[r2SCAN] a-In-Ga-O (cation ratio In:Ga = 1:2), O atom (bonded to 2 In and 1 Ga; 3.07 Å from the defect) at an O vacancy holding one H (charge +1; as H on metal; the missing O was bonded to 2 In and 1 Ga; nearest metals Ga at 1.9 Å, In at 2.7 Å, Ga at 3.0 Å, Ga at 3.2 Å and In at 3.2 Å) (remark: such values missed their lab check; a learned potential made the glass): C_Q(¹⁷O) = 5.88 MHz, EFG tensor asymmetry = 0.28
[HSE06 on r2SCAN geometries] a-Ga-Zn-O (cation ratio Ga:Zn = 5:1), O atom (bonded to 3 Ga; 3.36 Å from the defect) at an O vacancy holding one H (charge +1; as H on metal; the missing O was bonded to 3 Ga; nearest metals Ga at 1.7 Å, Ga at 1.8 Å, Ga at 2.6 Å, Ga at 3.3 Å and Ga at 3.4 Å) (remark: such values missed their lab check; a learned potential made the glass; includes a lasting rearrangement of the glass): C_Q(¹⁷O) = 6.71 MHz